Calculated properties

formula, symmetry, case, functional, result, measured
Nb2CN, "P-6m2, No. 187", "Sb atom occupying a Nb lattice site, 5.56% Sb-doped", revTPSS, density of states within about 0.4 eV of the Fermi energy 0.474 states/eV per atom, -
Fe2As, "P4/nmm, No. 129", -, vdW-DF-cx, density of states within about 0.4 eV of the Fermi energy 0.993 states/eV per atom; spin polarisation near the Fermi level -22.60 %; highest spin moment of any atom 2.601 Bohr magnetons, "ordered moment 1.28 μB (for Fe, 290 K, Fe I site)"
Ti3NbN4, "Cmmm, No. 65", -, WC, density of states within about 0.4 eV of the Fermi energy 0.441 states/eV per atom, -
SnSi4CGe4, "Cm, No. 8", "neutral missing Ge atom (site 1 of 4), simulation box of 30 atoms", DFT-PBE, density of states within about 0.4 eV of the Fermi energy 0.115 states/eV per atom, -
PtPdSe4, "P2/m, No. 10", "neutral Pd-on-Se antisite (next to 2 Pd and 1 Pt), simulation box of 24 atoms", rVV10, density of states within about 0.4 eV of the Fermi energy 0.364 states/eV per atom, -
Hf5C2N3, "C2/m, No. 12", "S atom occupying a N lattice site (site 1 of 2), 1 out of 9", DFT-PBE, density of states within about 0.4 eV of the Fermi energy 0.240 states/eV per atom, -
MoSi3C4, "P3m1, No. 156", "neutral interstitial C, simulation box of 32 atoms", DFT-PBE, density of states within about 0.4 eV of the Fermi energy 0.244 states/eV per atom, -
Ge5Sn3, Pm, -, WC, density of states within about 0.4 eV of the Fermi energy 0.103 states/eV per atom, -
Hf2ZrWO8, "P-4m2, No. 115", -, DFT-PBE, density of states within about 0.4 eV of the Fermi energy 0.320 states/eV per atom; alloy formation enthalpy from the P-4m2 parent compounds Hf3WO8 and Zr3WO8 2.155 meV per atom, -
Pd3BiSbSe2, "C2/m, No. 12", -, DFT-PBE, density of states within about 0.4 eV of the Fermi energy 0.342 states/eV per atom; alloy formation enthalpy from the C2/m parent compounds Pd3Bi2Se2 and Pd3Sb2Se2 -15.42 meV per atom, -
Pt2HgTe3, "P-3m1, No. 164", -, WC, density of states within about 0.4 eV of the Fermi energy 0.257 states/eV per atom, -
Hf2W2C3, R-3m, "neutral C-on-Hf antisite, 28-atom cell", DFT-r2SCAN, density of states within about 0.4 eV of the Fermi energy 0.333 states/eV per atom, -